DFT results

Compound	Functional	Minimum bond length from adsorbed-species titanium to surface nitrogen [Å]	Minimum Ti-Ti bond length between adsorbate and surface [Å]	Minimum bond length from adsorbed-species iodine to surface titanium [Å]	Minimum bond length from adsorbed-species nitrogen to surface titanium [Å]	Intramolecular Ti–I bond length of the adsorbed species [Å]	Intramolecular Ti–N bond length of the adsorbed species [Å]
Ti(NH)I adsorbed on N/Ti-terminated TiN(100)	rev-vdW-DF2	1.92	2.81	3.11	2.07	2.70	1.82